Calculated properties

Task: estimate the HSE result for the (111) surface plane of SrTl3 in Pm-3m (d_slab = 14.1 Å).
Answer: DOS within ~0.2 eV of EF 0.487 states/eV per atom

Q: What does r²SCAN give for the (11-20) surface plane of TaFeB4 in P6/mmm (d_slab = 6.2 Å) (remark: doubtful: the cells may be in different spin or electronic states, so their differences needn't come from the stated change)?
A: The DOS within ~0.2 eV of EF is 0.336 states/eV per atom.

Task: estimate the r²SCAN result for the (110) surface plane of LaYAgAl in F-43m (d_slab = 5.2 Å) (remark: doubtful).
Answer: DOS within ~0.2 eV of EF 1.146 states/eV per atom

Q: What does GGA-PBEsol give for the (010) surface plane of CoGa2 in Cmcm (d_slab = 12.6 Å)?
A: The DOS within ~0.2 eV of EF is 0.448 states/eV per atom.

Task: estimate the r2SCAN+rVV10 result for the (101) surface plane of Co8Al in I4/mmm (d_slab = 9.4 Å).
Answer: DOS within ~0.2 eV of EF 0.702 states/eV per atom, near-EF spin polarization -61.36 % and largest local magnetic moment (spin contribution) 2.033 Bohr magnetons

Q: What does DFT-LDA give for the (110) surface plane of MnPt2Al in P4/mmm (d_slab = 16.1 Å) (remark: not the ground state)?
A: The DOS within ~0.2 eV of EF is 0.528 states/eV per atom, the near-EF spin polarization is -29.24 % and the largest local magnetic moment (spin contribution) is 3.935 Bohr magnetons.

Task: estimate the HSE result for the (100) surface plane of PtTe5 in P2/m (d_slab = 20.4 Å).
Answer: DOS within ~0.2 eV of EF 0.345 states/eV per atom

Q: What does GGA-PBEsol give for the (100) surface plane of Hf8Si in I4/mmm (d_slab = 18.6 Å)?
A: The DOS within ~0.2 eV of EF is 0.949 states/eV per atom.